formula; space group; functional; remark; energy of mixing from BaSr2Ti3O9 and BaSr2Sn3O9 in the P-3m1 structure [meV/atom]
BaSr2Ti2SnO9; P3m1; PBEsol; doubtful: it includes the strain energy of another functional's geometry; -2.310
BaSr2TiSn2O9; P-3m1; PBEsol; doubtful: it includes the strain energy of another functional's geometry; -2.780